{"compound": "monoclinic FePd₄Cu₃", "space_group": "No. 12", "method": "DFT (r2SCAN)", "N_3d(E_F) of Fe in states/(eV·Fe atom)": 0.89, "N_4d(E_F) of Pd in states/(eV·Pd atom)": 0.36, "N_3d(E_F) of Cu in states/(eV·Cu atom)": 0.11}
{"compound": "orthorhombic MoPd₄Au", "space_group": "No. 47", "method": "DFT (r2SCAN)", "N_4d(E_F) of Mo in states/(eV·Mo atom)": 1.25, "N_4d(E_F) of Pd in states/(eV·Pd atom)": 0.39, "N_5d(E_F) of Au in states/(eV·Au atom)": 0.16}
{"compound": "monoclinic La₄CoSn", "space_group": "No. 12", "method": "DFT (r2SCAN)", "N_5d(E_F) of La in states/(eV·La atom)": 0.73, "N_4f(E_F) of La in states/(eV·La atom)": 0.084, "N_3d(E_F) of Co in states/(eV·Co atom)": 0.34, "N_5s(E_F) of Sn in states/(eV·Sn atom)": 0.013, "N_5p(E_F) of Sn in states/(eV·Sn atom)": 0.18}
{"compound": "ZrCoIrZn", "space_group": "F-43m", "method": "DFT (r2SCAN)", "N_4d(E_F) of Zr in states/(eV·Zr atom)": 0.35, "N_3d(E_F) of Co in states/(eV·Co atom)": 0.38, "N_5d(E_F) of Ir in states/(eV·Ir atom)": 0.22, "N_3d(E_F) of Zn in states/(eV·Zn atom)": 0.010}
{"compound": "orthorhombic CeZn₂", "space_group": "No. 74", "method": "DFT (r2SCAN)", "N_5d(E_F) of Ce in states/(eV·Ce atom)": 1.32, "N_4f(E_F) of Ce in states/(eV·Ce atom)": 0.99, "N_3d(E_F) of Zn in states/(eV·Zn atom)": 0.013}
{"compound": "Fe2VGa", "space_group": "Fm-3m", "method": "DFT (r2SCAN)", "N_3d(E_F) of Fe in states/(eV·Fe atom)": 0.49, "N_3d(E_F) of V in states/(eV·V atom)": 0.22, "N_4s(E_F) of Ga in states/(eV·Ga atom)": 0.010, "N_4p(E_F) of Ga in states/(eV·Ga atom)": 0.099}
{"compound": "EuIrIn4", "space_group": "Cmcm", "method": "DFT (r2SCAN)", "N_5d(E_F) of Eu in states/(eV·Eu atom)": 0.42, "N_4f(E_F) of Eu in states/(eV·Eu atom)": 0.75, "N_5d(E_F) of Ir in states/(eV·Ir atom)": 0.42, "N_5s(E_F) of In in states/(eV·In atom)": 0.045, "N_5p(E_F) of In in states/(eV·In atom)": 0.28}
{"compound": "Zr2Fe2Al", "space_group": "Cmmm", "method": "DFT (r2SCAN)", "N_4d(E_F) of Zr in states/(eV·Zr atom)": 0.57, "N_3d(E_F) of Fe in states/(eV·Fe atom)": 0.55, "N_3p(E_F) of Al in states/(eV·Al atom)": 0.23}
{"compound": "tetragonal Ni₆In₂N", "space_group": "No. 123", "method": "DFT (r2SCAN)", "N_3d(E_F) of Ni in states/(eV·Ni atom)": 0.85, "N_5s(E_F) of In in states/(eV·In atom)": 0.059, "N_5p(E_F) of In in states/(eV·In atom)": 0.17, "N_2p(E_F) of N in states/(eV·N atom)": 0.43}
{"compound": "cubic MgInBi", "space_group": "No. 216", "method": "r²SCAN+rVV10", "N_5s(E_F) of In in states/(eV·In atom)": 0.004, "N_5p(E_F) of In in states/(eV·In atom)": 0.028, "N_6s(E_F) of Bi in states/(eV·Bi atom)": 0.004, "N_6p(E_F) of Bi in states/(eV·Bi atom)": 0.009}
{"compound": "La6MgNi2", "space_group": "Immm", "method": "DFT (r2SCAN)", "N_5d(E_F) of La in states/(eV·La atom)": 0.82, "N_4f(E_F) of La in states/(eV·La atom)": 0.089, "N_3d(E_F) of Ni in states/(eV·Ni atom)": 0.25}
{"compound": "tetragonal ScTa₄C₄", "space_group": "No. 87", "method": "DFT (r2SCAN)", "N_3d(E_F) of Sc in states/(eV·Sc atom)": 0.31, "N_5d(E_F) of Ta in states/(eV·Ta atom)": 0.25, "N_2p(E_F) of C in states/(eV·C atom)": 0.054}
{"compound": "monoclinic Y₄SnSbTe₂", "space_group": "No. 10", "method": "r²SCAN+rVV10", "N_5p(E_F) of Te in states/(eV·Te atom)": 0.054}
{"compound": "GdPaRu2", "space_group": "P4/mmm", "method": "DFT (r2SCAN)", "N_5d(E_F) of Gd in states/(eV·Gd atom)": 0.49, "N_4f(E_F) of Gd in states/(eV·Gd atom)": 0.035, "N_6d(E_F) of Pa in states/(eV·Pa atom)": 0.30, "N_5f(E_F) of Pa in states/(eV·Pa atom)": 0.71, "N_4d(E_F) of Ru in states/(eV·Ru atom)": 0.54}
{"compound": "orthorhombic La₂Ni₅Si₄", "space_group": "No. 69", "method": "DFT (r2SCAN)", "N_5d(E_F) of La in states/(eV·La atom)": 0.91, "N_4f(E_F) of La in states/(eV·La atom)": 0.072, "N_3d(E_F) of Ni in states/(eV·Ni atom)": 0.61, "N_3p(E_F) of Si in states/(eV·Si atom)": 0.46}
{"compound": "orthorhombic Ta₃Ru₂Pt", "space_group": "No. 51", "method": "DFT (r2SCAN)", "N_5d(E_F) of Ta in states/(eV·Ta atom)": 0.85, "N_4d(E_F) of Ru in states/(eV·Ru atom)": 0.56, "N_5d(E_F) of Pt in states/(eV·Pt atom)": 0.26}
{"compound": "monoclinic MnPd₈Zn₂", "space_group": "No. 12", "method": "DFT (r2SCAN)", "N_3d(E_F) of Mn in states/(eV·Mn atom)": 0.11, "N_4d(E_F) of Pd in states/(eV·Pd atom)": 0.50, "N_3d(E_F) of Zn in states/(eV·Zn atom)": 0.006}
{"compound": "Ti5C4N", "space_group": "Immm", "method": "DFT (r2SCAN)", "N_3d(E_F) of Ti in states/(eV·Ti atom)": 0.24, "N_2p(E_F) of C in states/(eV·C atom)": 0.12, "N_2p(E_F) of N in states/(eV·N atom)": 0.081}
{"compound": "monoclinic Sc₆IrZn₃", "space_group": "No. 11", "method": "DFT (r2SCAN)", "N_3d(E_F) of Sc in states/(eV·Sc atom)": 0.80, "N_5d(E_F) of Ir in states/(eV·Ir atom)": 0.12, "N_3d(E_F) of Zn in states/(eV·Zn atom)": 0.019}
{"compound": "tetragonal Mg₂AgGa₂", "space_group": "No. 127", "method": "DFT (r2SCAN)", "N_4d(E_F) of Ag in states/(eV·Ag atom)": 0.046, "N_4s(E_F) of Ga in states/(eV·Ga atom)": 0.060, "N_4p(E_F) of Ga in states/(eV·Ga atom)": 0.50}
{"compound": "monoclinic Na₃Li₂RuO₆", "space_group": "No. 12", "method": "DFT (r2SCAN)", "N_4d(E_F) of Ru in states/(eV·Ru atom)": 1.40, "N_2p(E_F) of O in states/(eV·O atom)": 0.35}
{"compound": "orthorhombic Ca₃InAs₂N", "space_group": "No. 71", "method": "DFT (r2SCAN)", "N_3d(E_F) of Ca in states/(eV·Ca atom)": 0.001, "N_5s(E_F) of In in states/(eV·In atom)": 0.00, "N_5p(E_F) of In in states/(eV·In atom)": 0.00, "N_4s(E_F) of As in states/(eV·As atom)": 0.00, "N_4p(E_F) of As in states/(eV·As atom)": 0.013, "N_2p(E_F) of N in states/(eV·N atom)": 0.005}
{"compound": "SmRhIn", "space_group": "P-62m", "method": "DFT (r2SCAN)", "N_5d(E_F) of Sm in states/(eV·Sm atom)": 0.68, "N_4d(E_F) of Rh in states/(eV·Rh atom)": 0.48, "N_5s(E_F) of In in states/(eV·In atom)": 0.039, "N_5p(E_F) of In in states/(eV·In atom)": 0.61}
{"compound": "monoclinic MgSc₂Zr₃N₆", "space_group": "No. 12", "method": "DFT (r2SCAN)", "N_3d(E_F) of Sc in states/(eV·Sc atom)": 0.32, "N_4d(E_F) of Zr in states/(eV·Zr atom)": 0.41, "N_2p(E_F) of N in states/(eV·N atom)": 0.078}
{"compound": "monoclinic Tl₂ZnV₃F₁₂", "space_group": "No. 12", "method": "r²SCAN+U", "N_6s(E_F) of Tl in states/(eV·Tl atom)": 0.00, "N_6p(E_F) of Tl in states/(eV·Tl atom)": 0.008, "N_3d(E_F) of Zn in states/(eV·Zn atom)": 0.001, "N_3d(E_F) of V in states/(eV·V atom)": 0.72, "N_2p(E_F) of F in states/(eV·F atom)": 0.019}
{"compound": "tetragonal TiRuIr₂", "space_group": "No. 123", "method": "DFT (r2SCAN)", "N_3d(E_F) of Ti in states/(eV·Ti atom)": 0.76, "N_4d(E_F) of Ru in states/(eV·Ru atom)": 1.18, "N_5d(E_F) of Ir in states/(eV·Ir atom)": 0.74}
{"compound": "tetragonal HoAu₂Si₂", "space_group": "No. 139", "method": "DFT (r2SCAN)", "N_5d(E_F) of Ho in states/(eV·Ho atom)": 0.37, "N_5d(E_F) of Au in states/(eV·Au atom)": 0.073, "N_3p(E_F) of Si in states/(eV·Si atom)": 0.21}
{"compound": "ScAu2Al2", "space_group": "P4/nmm", "method": "DFT (r2SCAN)", "N_3d(E_F) of Sc in states/(eV·Sc atom)": 1.06, "N_5d(E_F) of Au in states/(eV·Au atom)": 0.095, "N_3p(E_F) of Al in states/(eV·Al atom)": 0.36}
{"compound": "LaSnS3", "space_group": "Pnma", "method": "DFT (r2SCAN)", "N_5d(E_F) of La in states/(eV·La atom)": 0.15, "N_4f(E_F) of La in states/(eV·La atom)": 0.089, "N_5s(E_F) of Sn in states/(eV·Sn atom)": 0.43, "N_5p(E_F) of Sn in states/(eV·Sn atom)": 0.048, "N_3p(E_F) of S in states/(eV·S atom)": 0.24}
{"compound": "Mg3Cu8In", "space_group": "P3m1", "method": "DFT (r2SCAN)", "N_3d(E_F) of Cu in states/(eV·Cu atom)": 0.10, "N_5s(E_F) of In in states/(eV·In atom)": 0.066, "N_5p(E_F) of In in states/(eV·In atom)": 0.83}
{"compound": "tetragonal RbMnRuAs₂", "space_group": "No. 119", "method": "DFT (r2SCAN)", "N_3d(E_F) of Mn in states/(eV·Mn atom)": 0.73, "N_4d(E_F) of Ru in states/(eV·Ru atom)": 0.95, "N_4s(E_F) of As in states/(eV·As atom)": 0.010, "N_4p(E_F) of As in states/(eV·As atom)": 0.37}
{"compound": "orthorhombic RuB₄ (ruthenium tetraboride)", "space_group": "No. 59", "method": "DFT (r2SCAN)", "N_4d(E_F) of Ru in states/(eV·Ru atom)": 0.13, "N_2p(E_F) of B in states/(eV·B atom)": 0.034}